Simulation summary

When a single antimony adatom on the hydrogen-terminated (111) surface of silicon (one hydrogen atom per top-layer atom) is calculated with DFT (PBEsol) (remark: the same calculation in r2SCAN+rVV10 missed its lab check on barriers; it has partly or wholly broken a bond of the surface), the hopping diffusion barrier E_hop along the lowest-barrier direction is 1.190 eV.

When a Zn atom (with a share of the trapped electrons; neighbours O at 1.97, 2.08 and 2.12 Å; nearest metal In at 2.59 Å; 4.32 Å from the defect) at interstitial H (charge -1; as a hydroxyl; nearest metals Zn at 2.4 Å, Zn at 2.4 Å, Ga at 2.6 Å, In at 2.7 Å and Ga at 3.0 Å) in amorphous In-Ga-Zn oxide (In:Ga:Zn = 1:3:6) is calculated with HSE06 ΔSCF on r2SCAN geometries (remark: not checked against measurements; a learned potential made the glass; metals trap two of the electrons, and in HSE06 such forms are almost never as stable as charge +1; includes a lasting rearrangement of the glass; without the cell's charged background, about 0.2 eV higher per unit of positive charge), the XPS chemical shift ΔEb of the Zn 2p level relative to its mean in the defect-free film is -0.19 eV.

We ran r2SCAN meta-GGA on Al-site Pd at the symmetric tilt grain boundary with (112) boundary plane and [1-10] tilt axis in θ-CuAl2 (one segregated atom for every 0.83 nm² of boundary) (remark: not checked against measurements) and found that its E_seg,min (from a substitutional site in bulk CuAl2, negative if bound) is -0.77 eV.

When a shorted capacitor of polar (Pca21) Hf0.5Zr0.5O2 (001) between W(110) electrodes (8 cation planes thick, ordered alloy, bcc W strained to fit the film, abrupt single-domain model, polarization counted from cubic fluorite, with 1/2 F added for each outermost cation at its top interface, polarized away from the top interface) is calculated with PBEsol on r2SCAN+rVV10 geometries (remark: not checked against measurements), the Ez in the film (+z along the out-of-plane polarization) is 3.5 MV/cm.

When the breaking of the silicon–germanium bond of SiH(GeH3)(OH)-GeH3, a cluster mimicking SiGe, by the F⁻ anion with the NH4⁺ cation in water (associative reaction path, 1 M etchant as a preformed complex, 3 added explicit waters) is calculated with ωB97M-V/SMD//B3LYP-D4 (remark: this method missed its lab check; no saddle was found, so a constrained structure stands in for it), the ΔE_elec of TS1 (Si-F formation) vs. separated reactants is -31.8 kJ/mol.

When the (S_N + Sc_Ga) complex in wurtzite GaN (P63mc, hexagonal) (charge +1, C3v symmetry, local vibrational mode: the 2nd highest of 2, mainly a stretch of Sc-S, in a phonon gap) is calculated with r2SCAN meta-GGA (remark: its lab check passed, but had no case like this), the harmonic isotope shift for ³²S → ³⁴S at the S atom of the defect is -7.9 1/cm.

When an F atom (bonded to As of the surface) of reacted ClF3 (split into Cl (on As), F (on As) and 2 × F (on Ga)) on pristine GaAs(110) (θ = 0.74 nm⁻²) is calculated with r2SCAN ΔSCF on r2SCAN+rVV10 geometries (remark: its lab check passed, but had no case like this; other products may be lower), the F 1s core ionization energy (relative to the vacuum level of the surface with no adsorbate, calibrated using one experimental peak) is 689.17 eV.

When an In atom (bonded to 6 O; 3.92 Å from the defect) at an O vacancy holding one H (charge +1; as H on metal; the missing O was bonded to 3 In; nearest metals In at 2.2 Å, In at 2.5 Å, In at 2.6 Å, In at 2.8 Å and Ga at 3.0 Å) in amorphous In-Ga oxide (In:Ga = 3:1) is calculated with r2SCAN meta-GGA (remark: such values missed their lab check, which had only other elements; a learned potential made the glass), the ¹¹⁵In NQCC (C_Q) is 154 MHz and the asymmetry parameter η of the electric field gradient tensor is 0.45.